DFT results

Cl6 Hg1 Mn1 Rb2 in Fm-3m; r2SCAN+rVV10 (remark: not the ground state); electron effective mass 0.28 electron masses
Ge1 Mo1 Si1 in P4/nmm, neutral Ge-on-Si antisite (Ge_Si), 24-atom supercell, referenced to the pure elements; HSE06 hybrid DFT (remark: doubtful: it includes the strain energy of another functional's geometry); formation energy 0.7 eV
double perovskite Y2CoMnO6(010), 5.6 Å thick layer; HSE06 hybrid DFT; ionization energy 6.6 eV
Cu1 Hf2 Si4 in Cmcm; HISS; theoretical band gap 0.0 eV
PdAu6 in P4/mmm; r2SCAN meta-GGA; density of states within about 0.4 eV of the Fermi level 0.275 states/eV per atom
infinite-layer SrCuO2, In incorporated on the Cu sublattice (In_Cu), 1 out of 8; r2SCAN meta-GGA (remark: doubtful: the cells may be in different spin or electronic states, so their differences needn't come from the stated change); density of states within about 0.4 eV of the Fermi level 0.156 states/eV per atom
Au1 C1 Hf2 V1 in P4/mmm; N12; density of states within about 0.4 eV of the Fermi level 0.625 states/eV per atom; spin polarisation near the Fermi level -8.62 %; largest spin moment on one atom 0.793 μB
D019 Ti3In, Y incorporated on the In sublattice (Y_In), 1 out of 6; GGA-PBEsol; density of states within about 0.4 eV of the Fermi level 1.261 states/eV per atom
Ca1 La1 Pt1 Si1 in Pm; GGA-PBEsol; mean distance from Ca to its 7 nearest neighbours 3.124 Å; mean distance from La to its 7 nearest neighbours 3.144 Å
Cs2 F8 Mg1 Tl2 Zn1 in Amm2; GAM; volume 19 Å³ per atom
Ga1 In1 S1 Se1, Pb incorporated on the Ga sublattice (Pb_Ga) in a sheet, 1 out of 9; HSE06 hybrid DFT (remark: doubtful); ionization energy 5.6 eV
Mg12S10TeSe in C2; optB88-vdW (remark: doubtful: it includes the strain energy of another functional's geometry); energy of mixing from Mg6S5Se and Mg6S5Te in the C222 structure 1.046 meV/atom
C2 S1 Zr3 in P63/mmc, neutral C vacancy (V_C), 48-atom supercell; HSE06 hybrid DFT; density of states within about 0.4 eV of the Fermi level 0.227 states/eV per atom
Al2 Ga6 N5 P3 in Pm, neutral Ga vacancy (V_Ga) (site 2 of 6), 32-atom supercell, referenced to the pure elements; MS1 (remark: doubtful: it includes the strain energy of another functional's geometry); formation energy 4.8 eV
Au2 In3 in P63/mmc; PET-OMAD-S (machine-learned potential); formation energy -0.2 eV per atom
Cu3 S8 Ta2 Tl3 in P1, As incorporated on the S sublattice (As_S) (site 1 of 4), 1 out of 16; r2SCAN+rVV10; net spin moment of the cell 1 μB; largest spin moment on one atom 0.242 μB
Ca1 Cu1 O2(110) in Cmmm, 8.1 Å thick layer; r2SCAN meta-GGA; density of states within about 0.2 eV of the Fermi level 0.899 states/eV per atom
CoCrO4 in C2/c, Nb substituting for Cr, 1 in 6; optPBE-vdW (remark: doubtful: it includes the strain energy of another functional's geometry); substitution energy -1.7 eV
ZrGa2 in Cmmm, (010) surface, 12.8 Å film; GGA-PBEsol; surface energy 1.4 J/m²
Mg1 S2 Zn1 in P-4m2, Sb incorporated on the S sublattice (Sb_S), 1 out of 16; MS0; net spin moment of the cell 0.998 μB; largest spin moment on one atom 0.281 μB
ZrMoN2 in P-6m2, P substituting for N (next to 3 Mo and 2 Zr), 1 in 16; HISS; density of states within about 0.4 eV of the Fermi level 0.253 states/eV per atom
IrSn2 in Fm-3m, Pd substituting for Sn, 1 in 16; r2SCAN meta-GGA; density of states within about 0.4 eV of the Fermi level 0.452 states/eV per atom
B6 Ca1 W2 in Immm, neutral Ca-on-W antisite (Ca_W), 27-atom supercell; HSE06 hybrid DFT; density of states within about 0.4 eV of the Fermi level 0.185 states/eV per atom
Ti3CrN4 in R-3m, (11-20) surface, 7.4 Å film; GGA-PBEsol (remark: doubtful); magnetic moment 0.0 μB per atom